Task: estimate the BEEF-vdW on rev-vdW-DF2 geometries result for an ordered monolayer of the thiol C4H10S (R-SH → RS* + ½ H2, R = butyl) on clean Co(0001) single-crystal surface (molecular coverage 5.44 nm⁻², 2 per periodic cell) (remark: not checked against measurements; uncertain by about 0.2 μB).
Answer: coating-induced spin moment change of the ferromagnetic slab -0.3 μB per molecule